Computed values

Crystal, Space group, System, Method, Work function [eV]
LiPd2Sn, -, "(110) surface slab, about 9 Å thick, with Ga for the outermost Sn", AM05, 3.9
ordered W0.5Mo0.5N, Imm2, "(100) slab, 7.1 Å film", LDA, 4.5